Simulation summary

Compound; System; Theory; Remark; Result
amorphous Al2O3 on amorphous InGaZnO4; "O vacancy (charge 0; 0.4 Å into the amorphous Al2O3 from the interface; nearest its centre are Al at 1.6 Å, In at 2.0 Å and O at 2.2 Å) in a stack"; PBEsol on HSE06 geometries; "atoms' shifts narrowly missed their lab check; one small model of the interface; includes a wider rearrangement of the stack"; "defect-induced initial-state O 1s core-level shift for one atom 2.6 Å from the defect center -0.49 eV; defect-induced initial-state O 1s core-level shift for one atom 2.7 Å from the defect center 0.20 eV; defect-induced chemical shift of the oxygen 1s binding energy (initial state, one atom, lower-valued of 2 environments at 2.9 Å from the defect centre) 0.10 eV; defect-induced ΔE_B(O 1s) (initial state, one atom 2.9 Å from the defect center, higher of 2 distinct values there) 0.16 eV; defect-induced initial-state O 1s core-level shift for one atom 3.0 Å from the defect center -0.07 eV; defect-induced chemical shift of the oxygen 1s binding energy (initial state, one atom, lower-valued of 2 environments at 3.1 Å from the defect centre) -0.33 eV"
SiO2-covered Si(001) (model #2); "regular Si-Si bond with added H and Cl (charge 0; 1.0 Å into the Si from the interface; nearest its centre are Si at 1.2 Å, O at 1.4 Å and O at 1.5 Å) in a stack"; PBEsol on HSE06 geometries; "atoms' shifts narrowly missed their lab check; one small model of the interface"; "defect-induced initial-state O 1s core-level shift for one atom 5.4 Å from the defect center -0.05 eV; defect-induced initial-state Si 2p core-level shift for one atom 5.5 Å from the defect center -0.36 eV; defect-induced initial-state Si 2p core-level shift for one atom 5.9 Å from the defect center -0.01 eV"
monoclinic-phase HfO2(010) capacitor with W(110) electrodes and 5.6 excess O atoms per nm²; "W vacancy (in the electrode's outer plane; nearest its centre are O at 2.0 Å, W at 2.6 Å and W at 2.6 Å) in a stack"; PBEsol on r2SCAN geometries; "atoms' shifts narrowly missed their lab check; one small model of the interface"; "defect-induced initial-state O 1s core-level shift for one atom 2.0 Å from the defect center -0.80 eV; defect-induced W 4f BE shift without final-state effects (mean of 2 atoms 2.6 Å from the defect center) 0.07 eV; defect-induced chemical shift of the tungsten 4f binding energy (initial state, one atom, lower-valued of 2 environments at 2.7 Å from the defect centre) 0.02 eV; defect-induced ΔE_B(W 4f) (initial state, one atom 2.7 Å from the defect center, higher of 2 distinct values there) 0.46 eV; defect-induced initial-state O 1s core-level shift for one atom 2.8 Å from the defect center 0.94 eV; defect-induced initial-state W 4f core-level shift for one atom 2.8 Å from the defect center 0.00 eV"
amorphous InGa3Zn2O8 capped with amorphous Al2O3; "interstitial H (charge +1; 0.7 Å into the amorphous InGa3Zn2O8 from the interface; nearest its centre are H at 0.0 Å, O at 1.0 Å and O at 2.0 Å) in a stack"; PBEsol on HSE06 geometries; "atoms' shifts narrowly missed their lab check; one small model of the interface; includes a wider rearrangement of the stack"; "defect-induced initial-state O 1s core-level shift for one atom 1.0 Å from the defect center 0.62 eV; defect-induced initial-state O 1s core-level shift for one atom 2.0 Å from the defect center 0.56 eV; defect-induced initial-state Ga 2p core-level shift for one atom 2.4 Å from the defect center 0.46 eV; defect-induced initial-state Ga 2p core-level shift for one atom 2.5 Å from the defect center 0.02 eV; defect-induced initial-state O 1s core-level shift for one atom 2.7 Å from the defect center 0.06 eV; defect-induced initial-state Al 2p core-level shift for one atom 2.8 Å from the defect center 0.26 eV"